{"formula": "La2O2Pt", "sg": "I4/mmm", "case": "(103) facet, outermost layer O, subsurface La", "xc": "r2SCAN", "occupied surface-state level above the bulk VBM [eV]": 0.30, "tensile surface stress τ averaged over in-plane directions [N/m]": 1.4}
{"formula": "NaCaAsO4", "sg": "Pnma", "case": "(100) surface, ending in Ca over 2 O", "xc": "r2SCAN", "occupied surface-state level above the bulk VBM [eV]": 0.58, "surface LUMO depth below the bulk conduction band minimum [eV]": 0.18, "tensile surface stress τ averaged over in-plane directions [N/m]": -0.4}
{"formula": "Bi2P4O13", "sg": "C2/c", "case": "(110) surface, ending in 2 O over Bi2O4", "xc": "r2SCAN", "occupied surface-state level above the bulk VBM [eV]": 0.42, "surface LUMO depth below the bulk conduction band minimum [eV]": 0.21, "tensile surface stress τ averaged over in-plane directions [N/m]": 0.7}
{"formula": "Cl2O3RbSeY", "sg": "P-1", "case": "(010) facet, outermost layer O, subsurface Cl", "xc": "r2SCAN", "occupied surface-state level above the bulk VBM [eV]": 0.18, "tensile surface stress τ averaged over in-plane directions [N/m]": 0.5}